At the PBE level, the (010) surface of Ag2GeS3 (Cmc21) (3.5 Å film) (remark: doubtful: it includes the strain energy of another functional's geometry) shows a specific surface energy of 0.18 J/m^2.

According to PET-OMat-S (machine-learned potential), the (11-20) surface of Ti3HfCN3 (R3m) (6.2 Å film) has a specific surface energy of 2.71 J/m^2.

At the optB88-vdW level, the (11-20) surface of hexagonal MoRuN$_{2}$ (P6$_{3}$/mmc, #194) (slab thickness = 7.1 Å) (remark: doubtful: it includes the strain energy of another functional's geometry) shows a specific surface energy of 2.11 J/m^2.

According to PET-OMat-S (machine-learned potential), the (001) surface of NaCl-type terbium nitride (slab thickness = 4.9 Å) has a specific surface energy of 0.89 J/m^2.

At the SevenNet-0 (machine-learned potential) level, the (010) surface of orthorhombic Fe$_{4}$Ni (Fmmm, #69) (slab thickness = 4.0 Å) shows a specific surface energy of 1.50 J/m^2.

According to PBEsol, the (110) surface of bcc vanadium (slab thickness = 12.7 Å) (remark: doubtful: it includes the strain energy of another functional's geometry) has a specific surface energy of 2.62 J/m^2. Experiment gives V (bcc, Im-3m) a mean surface energy of 2.5 J/m².

At the PW91 level, the (100) surface of monoclinic TiNbCu$_{2}$ (P2/m, #10) (slab thickness = 9.6 Å) (remark: doubtful: it includes the strain energy of another functional's geometry) shows a specific surface energy of 2.08 J/m^2.

At the PBE level, the (010) surface of orthorhombic CoFe (Cmmm, #65) (slab thickness = 16.2 Å) shows a specific surface energy of 2.28 J/m^2.

According to PET-MAD-S 1.6 (machine-learned potential), the (100) surface of orthorhombic Ni$_{4}$GeSi (Pmn2$_{1}$, #31) (slab thickness = 3.7 Å) has a specific surface energy of 1.95 J/m^2.

At the PBE level, the (001) surface of orthorhombic Ni$_{2}$AuSn (Cmcm, #63) (slab thickness = 6.5 Å) (remark: doubtful: it includes the strain energy of another functional's geometry) shows a specific surface energy of 0.92 J/m^2.

At the PBEsol level, the (10-10) surface of hexagonal tungsten mononitride (P6$_{3}$mc, #186) (slab thickness = 5.0 Å) shows a specific surface energy of 1.40 J/m^2.

At the SevenNet-l3i5 (machine-learned potential) level, the (0001) surface of hexagonal Nb$_{3}$Te$_{4}$ (P6$_{3}$/m, #176) (slab thickness = 3.6 Å) shows a specific surface energy of 0.37 J/m^2.